DFT results

[r²SCAN+rVV10] W(NtBu)2(NMe2)2 adsorbed on bare Cu2O(111), coverage 0.81 × 10¹⁴ cm⁻², molecular state (remark: not checked against measurements): adsorption energy (negative if bound) = -3.49 eV
[GGA-PBEsol] amorphous SiO2 with 4.1 OH/nm², band of the Si-O stretch of O bonded to Hf and Si (one mode per cell) at the reacting site after the step O-H* + O-Hf(OMe)3* → (O)2Hf(OMe)2* + MeOH (earlier: Hf(OMe)4 monomer binds at O-H and loses OMe as MeOH), in-plane cell area of 1.5 nm² (remark: not checked against measurements; one small patch, and a learned potential made the glass; the product may have lower forms): infrared intensity (per cell, field normal to the surface) = 20 km/mol
[rev-vdW-DF2] Nb in place of one Rh atom in the top plane of the Rh(111) surface: height of Nb above the clean surface's top atoms = 0.02 Å, displacement of Nb from the lattice site = 0.02 Å, distance from Nb to the nearest Rh = 2.64 Å, Bader charge of Nb = 1.29 e, largest displacement of a host atom = 0.03 Å
[LAK on r²SCAN geometries] amorphous Ga-Zn oxide (Ga:Zn = 1:2), Ga atom (bonded to 4 O; 3.64 Å from the defect) at interstitial H (charge +1; as a hydroxyl; nearest metals Zn at 2.5 Å, Ga at 2.5 Å, Zn at 2.6 Å, Zn at 2.9 Å and Zn at 3.1 Å) (remark: such values missed their lab check; a learned potential made the glass): quadrupole coupling C_Q of ⁷¹Ga = -9.4 MHz